Calculated properties

Al1 Ga3 N3 P1 [R3m, rhombohedral], C on the N site (CN), 1 in 12 by hybrid DFT (HSE06) => theoretical gap between filled and empty levels 0.729 eV, net spin moment of the cell 1 μB, largest spin moment on one atom 0.391 μB